TaNbC2 (P4/mmm)
functional: BLYP
calculated band gap: 0.0 eV

zinc-blende GaAs (F-43m), (110) surface, 4.0 Å film
functional: HSE06
calculated band gap: 2.3 eV
measured: bulk GaAs (cubic, F-43m): band gap 1.42 eV (direct)